## GaSbS3 (Pnma), (001) surface, ending in S over Sb, from the bulk band edges
r2SCAN+rVV10 results
electron affinity: 4.20 eV

## Sr2SmSbO6 (P21/c), (010) surface, ending in O over O and SrO, from the bulk band edges
r2SCAN results
remark: 4f levels left out
electron affinity: 1.76 eV